With PBEsol on HSE06 geometries, we obtain for Mn replacing Si (Mn$_\text{Si}$) in Si$_2$N$_2$O (space group Cmc2$_1$) (charge state 0, total spin 3/2, approximate point group C1) a sum of Mn atomic spin populations of 2.56 electrons, a sum of N atomic spin populations of 0.22 electrons, a sum of O atomic spin populations of 0.12 electrons and a sum of Si atomic spin populations of 0.10 electrons.